Calculated properties

(100) Cu2SrAs2 surface (space group P4/nmm), t_film = 4.2 Å; HSE12s (remark: doubtful); work function 4.01 eV
(100) AlPt8 surface (space group I4/mmm), t_film = 12.4 Å; PBEsol; work function 5.28 eV
(11-20) GaHf2C surface (space group P6_3/mmc), t_film = 6.5 Å; HSE06; work function 3.26 eV
(10-10) AuPd2RhSc4 surface (space group R-3m), t_film = 6.7 Å; BEEF-vdW; work function 3.60 eV
(101) SnInHf4 surface (space group P4/mcc), t_film = 4.3 Å; r2SCAN; work function 4.13 eV
(010) CoNbGe surface (space group Pnma), t_film = 7.4 Å; r2SCAN; work function 4.58 eV
TiCu2, (10-10) film, about 7 Å thick, with Ag for the outermost Cu; PBEsol; work function 4.65 eV
(101) Al2InTi3 surface (space group P4/mmm), t_film = 8.4 Å; r2SCAN+D3(BJ)-ATM; work function 3.84 eV
(11-20) FePtO2 surface (space group R-3m), t_film = 5.6 Å; WC; work function 4.62 eV
(110) ordered Ta0.25Nb0.75Ru surface (space group P4/mmm), t_film = 8.6 Å; HSE06; work function 4.70 eV
(110) CaSr2 surface (space group I4/mmm), t_film = 8.7 Å; r2SCAN; work function 2.57 eV
AgAuCaSr, film with its surfaces parallel to the (110) planes, approximately 8 Å thick, with Zn on the outermost Ag sites; PBEsol; work function 2.82 eV
Nb2B3 (space group Cmcm), (001) surface, 6.2 Å film; optPBE-vdW; work function 4.52 eV
(110) AgZrHf surface (space group P4/mmm), t_film = 9.0 Å; r2SCAN+SOC; work function 3.81 eV
TaCo4Al5 (space group P4/mmm), (101) surface, 8.3 Å film; r2SCAN; work function 4.01 eV
(100) CeSrI4 surface (space group C2/c), t_film = 8.3 Å; LDA; work function 4.01 eV
(110) PtSrBa surface (space group F-43m), t_film = 15.8 Å; PBEsol; work function 2.47 eV
(110) InNb3 surface (space group P4/mmm), t_film = 9.6 Å; PBEsol; work function 4.70 eV
(001) In2AuBa8 surface (space group C2/m), t_film = 7.6 Å; r2SCAN+SOC; work function 2.50 eV
GeSbTe3, phosphorus on the antimony site in a sheet, 1 out of 8; HSE12; work function 5.11 eV
La2YSc (space group R3m), (11-20) surface, 3.5 Å film; r2SCAN; work function 2.72 eV
(11-20) AlTa2Zr3C2 surface (space group P3m1), t_film = 6.3 Å; HISS; work function 3.21 eV
(10-11) NiPt2Si4 surface (space group R-3m), t_film = 9.7 Å; HSE06; work function 4.85 eV
(100) AuCaSr2 surface (space group Pnma), t_film = 11.9 Å; MS-PBEl; work function 2.53 eV